First-principles data

With RPBE//rev-vdW-DF2, we obtain for the reaction Ru(PhEt)(chd)* → Ru(cyclo[CH2CHCHCHCHCH])(PhEt)* + H* on Ru(0001) precovered with 0.6 PhEt per nm² (1.59 nm² cell, PhEt: ethylbenzene, chd: 1,3-cyclohexadiene) (remark: any barrier to entering the layer is left out) an energy of the transition state relative to the gas-phase reactant of 1.34 eV.

Calculations on the reaction N2O* → NO* + N* on Mo(110) with rev-vdW-DF2 (remark: this method missed its lab check; it probably has a faster way to split; only an estimate, as no saddle converged; a reactant or product has no intact minimum) yield an energy of the transition state relative to the gas-phase reactant of -2.41 eV.